{"compound": "monoclinic scandium aluminum nitride (ScAl7N8)", "space_group": "Cm", "system": "Si-for-Sc substitution, an ordered alloy", "method": "DD-RSH-CAM", "nearest-neighbour Si–N distance, charge state +1 [Å]": 1.77, "silicon displacement from the lattice site in the +1 charge state [Å]": 0.05, "nearest-neighbour Si–N distance, charge state 0 [Å]": 1.76, "silicon displacement from the lattice site in the 0 charge state [Å]": 0.05}